First-principles data

crystal	symmetry	case	functional	remark	result
rutile titanium dioxide	-	rhenium replacing titanium (ReTi), 1 in 16	hybrid DFT (HSE06)	-	calculated occupied-unoccupied gap 1.739 eV; net magnetic moment of the simulation cell (spin only) 3 μ_B; largest single-site spin moment (m_max) 1.663 μ_B
(100)-oriented Y5TeSe5 surface	C2/m	12.2 Å film	DFT-PBEsol	-	density of states within about 0.2 eV of the Fermi energy 0.500 states/eV per atom
Be3CuS4	P-43m	-	MACE-MPA-0 (machine-learned potential)	-	B0 76 GPa
ScGaAlN3	P3m1	Ti substituting for Sc, 1 in 4	DFT (LDA)	doubtful	net magnetic moment of the simulation cell (spin only) 0.000 μ_B; largest single-site spin moment (m_max) 0.000 μ_B
GaF3	R-3c	(10-10) surface, 7.2 Å film	DFT-PBEsol	doubtful: two programs disagree under PBEsol	surface energy per unit area 0.71 J/m2
CsCdTlCl6	P312	-	MACE-MPA-0 (machine-learned potential)	-	B0 8 GPa
RuPdGeSi	Pmn21	(010) surface, 11.3 Å film	SevenNet-l3i5 (machine-learned potential)	-	surface energy per unit area 1.21 J/m2
(10-10)-oriented Ti3Pd3Ge2Si surface	P-62m	5.7 Å film	DFT (r2SCAN)	-	surface energy per unit area 2.07 J/m2
Fe3Co3Ni4	P3m1	copper replacing nickel (CuNi) (next to 3 Fe and 9 Ni), 6.25% Cu	DFT (r2SCAN)	doubtful: differences from other cells or methods may come from unequal k-meshes, smearings or other settings	net magnetic moment of the simulation cell (spin only) 64.4 μ_B; largest single-site spin moment (m_max) 2.773 μ_B
Ag2CoAlF7	Imma	oxygen replacing fluorine (OF) (next to 2 Co), 1 in 28	hybrid DFT (HSE06)	-	calculated maximum bandgap in the neighbourhood of the Fermi energy 2.043 eV; net magnetic moment of the simulation cell (spin only) 13 μ_B; largest single-site spin moment (m_max) 2.854 μ_B
Sc3RuPt2	P4/mmm	-	DFT-PBEsol	-	B0 158 GPa
CrWCN	P3m1	-	OFR2	-	calculated band-gap energy 0.00 eV